Simulation summary

formula	system	method	remark	log10 of the rate constant of the reaction from the adsorbed state in s⁻¹ (250 °C)
a-SiO2 slab with 4.1 surface OH per nm²	reaction AlMe2(OiPr) → AlC4H10O* + CH3* (AlMe2(OiPr) = isopropoxodimethylaluminium), surface cell area 1.45 nm², p = 10 Pa	transition-state theory on optB88-vdW//r²SCAN+rVV10	r2SCAN+rVV10 missed its lab check on sticking probabilities; one patch of a glass that a learned potential made; the adsorbed and transition states count from slightly different forms of the surface; the slab has a lower form; with estimated vibrations	-23.4